First-principles data

We ran r²SCAN on Hg on the Cd site (Hg_Cd) in monoclinic Cd2MnSbO6 (C2/m) (1 out of 8) (remark: not the ground state) and found that its substitution energy E_sub is 2.09 eV.